single-silanol-terminated (101) surface of α-cristobalite SiO2 with a hydroxyl density of 4.9 nm⁻², etch step (*O)3SiF + HF(g) + H2O(g) → (*O)2SiF2 + *OH + H2O(g) (HF breaking the Si-O back bond, with H2O as the proton's relay; biaxially strained by +2%), computational cell spanning 1.70 nm² in the surface plane
functional: HSE06-D3(BJ)//r²SCAN+rVV10 with a ωB97M-V cluster correction
remark: r2SCAN+rVV10 missed its lab check on barriers; a higher saddle may lie on the way; a lower path may exist
Ea (from the adsorbed state): 1.25 eV
transition-state energy relative to the separated reactants: 0.02 eV
reverse barrier from the adsorbed products: 0.60 eV